DFT results

* TiAl3 (I4/mmm), Ar diffusing interstitially, at the energy minimum Ar displaces one Al atom and sits on its lattice site: RPBE on rescaled r2SCAN geometries (remark: not checked against measurements; the lowest interstitial has a host atom off its site, which may take a high barrier to reach; in the undisturbed crystal it would dissolve less, bind to vacancies much more strongly and perhaps move faster; reaching this path from the most stable site may cost more) migration barrier for diffusion within the (001) plane (without zero-point energy) 1.30 eV, migration barrier for diffusion within the (001) plane (with zero-point energy from r2SCAN) 1.30 eV
* VSi2 (P6222), Br diffusing interstitially, at the energy minimum Br displaces one Si atom and sits on its lattice site: r2SCAN+rVV10 on rescaled r2SCAN geometries (remark: not checked against measurements; the lowest interstitial has a host atom off its site, which may take a high barrier to reach; in the undisturbed crystal it would dissolve less, bind to vacancies much more strongly and perhaps move faster; the small cell strains the saddle, raising its energy; by separate channels that join only at a higher energy) migration barrier for diffusion within the (001) plane (without zero-point energy) 1.75 eV, migration barrier for diffusion within the (001) plane (with zero-point energy from r2SCAN) 1.75 eV
* Ti2CN (I41/amd), B migration by the interstitial mechanism: RPBE on rescaled r2SCAN geometries (remark: not checked against measurements) migration barrier for diffusion within the (001) plane (without zero-point energy) 1.13 eV, migration barrier for diffusion within the (001) plane (with zero-point energy from r2SCAN) 1.11 eV
* Ta2N (P-31m), S migration by the interstitial mechanism, at rest S takes a site of N and pushes that atom out: r2SCAN+rVV10 on rescaled r2SCAN geometries (remark: not checked against measurements; the lowest interstitial has a host atom off its site, which may take a high barrier to reach; in the undisturbed crystal it would dissolve less, bind to vacancies more strongly and perhaps move faster; reaching this path from the most stable site may cost more) migration barrier for diffusion within the (001) plane (without zero-point energy) 1.73 eV, migration barrier for diffusion within the (001) plane (with zero-point energy from r2SCAN) 1.69 eV
* NiSi (Pnma), B migration by the interstitial mechanism: r2SCAN+rVV10 on rescaled r2SCAN geometries (remark: not checked against measurements; one hop wasn't confirmed by a DFT saddle, so a barrier may be higher) migration barrier for diffusion within the (001) plane (without zero-point energy) 1.10 eV, migration barrier for diffusion within the (001) plane (with zero-point energy from r2SCAN) 1.08 eV